We ran r2SCAN+rVV10 on VSiSe (space group P4/nmm) and found that its crystallographic density Dx is 5.246 g cm⁻³, its mean distance to the closest neighbouring atom is 2.492 Å, its a is 3.335 Å, its c lattice constant is 8.995 Å and its mean V-site bond distance (CN = 8) is 2.560 Å. We ran DFT (r2SCAN) on AgAl4Pt2Ru (space group No. 166) and found that its crystallographic density Dx is 10.27 g cm⁻³, its mean distance to the closest neighbouring atom is 2.590 Å, its a is 4.301 Å, its c lattice constant is 21.42 Å and its mean Al-site bond distance (CN = 8) is 2.649 Å. We ran r2SCAN+D3(BJ) on HfS3SeTi (space group No. 8) and found that its crystallographic density Dx is 5.173 g cm⁻³, its mean distance to the closest neighbouring atom is 2.474 Å, its a is 13.26 Å, its lattice constant b is 3.550 Å, its c lattice constant is 6.145 Å and its cell angle beta (conventional cell) is 116.9 deg. When CoNi4Pd2 (space group No. 44) is calculated with DFT-PBEsol, the crystallographic density Dx is 10.26 g cm⁻³, the mean distance to the closest neighbouring atom is 2.457 Å, the a is 2.582 Å, the lattice constant b is 3.520 Å, the c lattice constant is 18.04 Å and the mean Pd-site bond distance (CN = 12) is 2.585 Å. We ran r2SCAN+rVV10 on S4Te4Ti3V (space group No. 156) and found that its crystallographic density Dx is 4.924 g cm⁻³, its mean distance to the closest neighbouring atom is 2.550 Å, its a is 3.556 Å, its c lattice constant is 25.66 Å and its mean Ti-site bond distance (CN = 6) is 2.545 Å. When Hg4STe4Zn (space group No. 44) is calculated with DFT (r2SCAN), the crystallographic density Dx is 7.327 g cm⁻³, the mean distance to the closest neighbouring atom is 2.719 Å, the a is 4.469 Å, the lattice constant b is 4.509 Å, the c lattice constant is 31.72 Å and the mean Zn-site bond distance (CN = 4) is 2.566 Å. We ran rev-vdW-DF2 on F8Ga2Pd (space group No. 12) and found that its crystallographic density Dx is 4.938 g cm⁻³, its mean distance to the closest neighbouring atom is 1.881 Å, its a is 11.36 Å, its cell angle beta (conventional cell) is 113.2 deg and its mean Ga-site bond distance (CN = 4) is 1.915 Å. When GdLiMg2 (space group No. 139) is calculated with DFT-PBEsol, the crystallographic density Dx is 3.678 g cm⁻³, the mean distance to the closest neighbouring atom is 3.149 Å, the a is 5.185 Å, the c lattice constant is 7.147 Å and the mean Li-site bond distance (CN = 8) is 3.149 Å.